Formula	Space group	Case	Method	Result
O1-lithium titanium disulfide	-	-	r2SCAN	interband ε2 (3 eV) 6.1; interband ε2 (5 eV) 9.4
SbAs2Se6	C2/c	121Sb Mössbauer spectrum	r²SCAN+rVV10	isomer shift against InSb (Sb) -4.46 mm/s; quadrupole coupling (Sb) 0.58 mm/s; field gradient Vzz (Sb) -1.33 ×10²¹ V/m²; field gradient's asymmetry (Sb) 0.47
rhombohedral Zr2Co3Pt	R-3m	-	r2SCAN	elastic constant (C11) 309 GPa; elastic constant (C12) 142 GPa; elastic constant (C13) 114 GPa; elastic constant (C33) 210 GPa; elastic constant (C44) 80.8 GPa; elastic constant (C14) 16.4 GPa
SrGdCuSe3	Pnma	-	r²SCAN+rVV10	nearest neighbours (Cu–Se) 2.44 Å; nearest neighbours (Gd–Se) 2.86 Å; nearest neighbours (Sr–Se) 3.11 Å
SrCdTl2	Fm-3m	-	r2SCAN	volume 28.4 Å³/atom
rhombohedral BaSbO3	R-3	-	r²SCAN shifted to the HSE06 gap	calculated onset above band gap 1.19 eV; onset of direct absorption at 10 per μm 2.73 eV; direct absorption at 589 nm 0.00 per μm; efficiency of an ideal solar cell 0.5 μm thick by direct absorption 4.1 %
tetragonal BaAcMnO4	I4mm	-	r²SCAN+U	states at Fermi level with spin-orbit coupling 0.13 per eV per atom
triclinic C7H6Cl2N2S	P-1	-	r²SCAN+rVV10	elastic constant (C45) 2.8 GPa; elastic constant (C46) -0.8 GPa; elastic constant (C56) -0.3 GPa